| crystal | space group | case | method | remark | computed band gap [eV] |
|---|---|---|---|---|---|
| Sr2CaB2O6 | C2/m | - | HSE06 | - | 5.60 |
| trigonal Cu3 Na1 S1 Se1 | P3m1 | - | r2SCAN | - | 0.95 |
| orthorhombic Hf1 O1 Ti1 Zr1 | Immm | - | HSEsol | - | 0.00 |
| trigonal Cd3 Hg1 Te6 Zn2 | P3m1 | at a pressure of 1.5 GPa | HSE06 | - | 1.17 |
| trigonal As1 B4 N2 P1 | P3m1 | at a pressure of 6 GPa | HISS | doubtful | 0.47 |
| monoclinic Ag2 La2 O5 | C2/m | (100)-plane biaxial strain: -3% | r2SCAN | - | 0.00 |
| orthorhombic C1 N2 Nb1 V2 | Amm2 | lattice parameters set to NbMo₂CN₂ values | PBEsol | - | 0.00 |
| Sr2TlInBr5Cl | P1 | - | DSH | - | 5.56 |
| trigonal Li1 Sc1 Se2 | P3̄m1 | lattice parameters set to LiScS₂ values | PBEsol | - | 0.38 |
| rhombohedral La1 O6 Sr2 Ta1 | R3̄ | lattice parameters set to Ca₂LaTaO₆ values | HSE06 | - | 5.46 |
| monoclinic Al1 Cd1 Li1 S3 | Cm | - | HSE06 | - | 3.40 |
| triclinic La1 Lu5 O12 W1 | P1 | - | r2SCAN | - | 3.17 |